DFT results

wurtzite GaN [P6₃mc, hexagonal], pair made of a F-on-N substitution and a Zn-on-Ga substitution, charge 0, spin 1/2, about C1 symmetry, nucleus: Ga with 4 N at 1.94 to 1.95 Å, 3.16 Å from the atom with the most spin by DD-PBE0 on HSE06 geometries (remark: this charge is never the stable one) -> C_Q(⁶⁹Ga) -2.96 MHz, net unpaired spin inside the atomic Voronoi polyhedron 0.010 electrons